Simulation summary

PBE0-D3(BJ)//ωB97X-D3(BJ) predicts that the gas-phase dissociative ionization e⁻ + SiMe2(OSiMe3)2 → (CH3)2SiOSi(CH3)2OSi(CH3)3⁺ + CH3 + 2 e⁻ (parent molecule: octamethyltrisiloxane) (remark: not checked against measurements) has a 0 K thermochemical threshold energy of 9.44 eV.
HSE06 on r2SCAN geometries predicts that a Ga atom (bonded to 4 O at 1.81 to 1.88 Å) (the lower in coupling of 2 such) in a-InGaZnO (In:Ga:Zn = 1:3:2) (undefected host, quenched structure no. 7) (remark: such values missed their lab check; a learned potential made the glass) has a ⁷¹Ga quadrupole coupling constant (C_Q) of -13.1 MHz.
r2SCAN+rVV10//rev-vdW-DF2 gives PtBr3 (space group R-3) (remark: not checked against measurements) an enthalpy of formation (from solid Pt and Br₂ gas) of -0.56 eV/atom.
DFT-r2SCAN gives an Ir atom occupying an W site in amorphous Ta$_{40}$W$_{35}$Si$_{25}$ (averaged over sites) (remark: not checked against measurements; a learned potential made the glass; only 2 sites gave a value) an E$_{sub}$ with μ_Ir and μ_W set to the bulk elements of -1.27 eV.
HSE06-D3//r2SCAN+rVV10 gives adsorbed Si$_{2}$Cl$_{6}$ on a dried amorphous SiO$_{2}$ surface having strained, exposed Si atoms and 1.4 free OH groups per nm² (coverage 0.69 per nm², reacted: split into Si2Cl5 (on O) and Cl (on Si), 1 Si-Cl bond opened) (remark: the same calculation in r2SCAN+rVV10 missed its lab check; one small patch, and a learned potential made the glass; the surface is metastable, as it has a lower form; other products may be lower) a ΔE$_{ads}$, reactive, from the gas phase (exothermic < 0) of -3.51 eV.
PBEsol ΔSCF on r2SCAN+rVV10 geometries predicts that a Mg atom (in C5H5Mg; bonded to 5 C, and to 3 Cu of the surface) of reacted MgCp2 (split into C5H5Mg (on Cu) and C5H5 (on Cu)) on clean Cu(111) surface (adsorbed at an areal density of 1.14/nm²) (remark: not checked against measurements; other products may be lower) has a core-level Mg 2p3/2 binding-energy shift (relative to Mg bonded to 10 C in gaseous MgCp2, after adding the adsorbate-free surface's work function) of -1.75 eV.
detailed balance with unit sticking on optB88-vdW//rev-vdW-DF2 gives AlFI2 adsorbed on Al-terminated Al3Ti(110) (remark: the same calculation in rev-vdW-DF2 missed its lab check on binding energies) a base-10 logarithm of the desorption rate constant in s⁻¹ at 200 °C of -7.0, a base-10 logarithm of the desorption rate constant in s⁻¹ at 300 °C of -2.8 and a base-10 logarithm of the desorption rate constant in s⁻¹ at 400 °C of 0.2.
harmonic transition-state theory on rev-vdW-DF2 predicts that the HCl(a) → Cl(a) + H(a) step on a tetragonal MoSi$_{2}$(112) slab with Si termination and a pre-existing N adlayer of 9.7 atoms per nm² (A = 1.24 nm²) (remark: this method missed its lab check on clean surfaces' barriers; the surface itself rearranges; an adsorbed state may be short-lived; only a state on top of the layer, and a chemisorbed one may have been missed; the layer has a lower arrangement that the search missed; the barrier may be too high, as the path starts above the reactants' lowest state; may include a further rebuilding of the surface) has a log10(k$_{f}$/s⁻¹) at 200 °C of 8.0, a log10(k$_{f}$/s⁻¹) at 300 °C of 8.8 and a log10(k$_{f}$/s⁻¹) at 400 °C of 9.5.
DFT-r2SCAN gives orthorhombic Pca2_1 ZrO$_{2}$ with Y and Ge on 12.5% and 6.25% of the cation sites and compensating V_O on 3.12% of the O sites (0 GPa, Zr$_{26}$Y$_{4}$Ge$_{2}$O$_{62}$ quasirandom supercell, single configuration, single domain, 1-axis on the long axis, 3-axis on the polarization vector as defined from cubic fluorite) (remark: not checked against measurements; the polar phase is strongly distorted; functionals disagree widely) a piezoelectric strain coefficient d$_{33}$ of -1.6 pm/V and a d$_{33}$,f of a substrate-clamped film along the c axis of -1.70 pm/V.
r2SCAN ΔSCF on r2SCAN+rVV10 geometries predicts that a surface Mo atom (bonded to H and 10 Mo, and to Si of the adsorbate; 0.1 Å above the adsorbate-free surface's top heavy atom; one of 6 alike) beside intact adsorbed trisilylamine on bare Mo(110) (coverage 0.89 per nm²) (remark: its lab check passed, but had no case like this; partly dissociated, with a bond stretched by over 18%; at best metastable, as a reacted form is lower) has a Mo 3d5/2 core-level binding energy (CLBE, Fermi-level reference, aligned to one measured peak) of 227.69 eV, a ΔE$_{B}$(Mo 3d5/2) relative to the substrate line of -0.20 eV, a Mo 3d5/2 BE shift from the substrate line (initial-state part only) of -0.15 eV and a final-state (screening) contribution to the Mo 3d5/2 binding energy shift from the substrate line of -0.05 eV.
PBE0-D3(BJ)//ωB97X-D3(BJ) predicts that the gas-phase dissociation Ru(EtCp)2 → Ru(EtCp) + EtCp (remark: not checked against measurements) has a BDE at 0 K of 5.85 eV.
transition-state theory on r2SCAN+rVV10 gives the reaction O-H* + RuCp2 → O-Ru(C5H5)* + CpH (RuCp2 = bis(cyclopentadienyl)ruthenium) on a-Al$_{2}$O$_{3}$ with an OH site density of 7.2 sites/nm² (10 Pa gas pressure, 1.11 nm² cell) (remark: this method missed its lab check on sticking probabilities; one patch of a glass that a learned potential made; the slab has a lower form) an Arrhenius activation energy referenced to the adsorbed state at 250 °C of 2.09 eV, a log10 of the first-order pre-exponential factor for reaction of the adsorbed species in s⁻¹ at 250 °C of 11.8, a log10 of the surface reaction rate constant relative to the adsorbed state, k in s⁻¹, T = 250 °C of -8.3, a log10(k_−1/s⁻¹) for the reverse step at 250 °C of 7.3 and a base-10 logarithm of the reactive sticking coefficient, 250 °C of -17.2.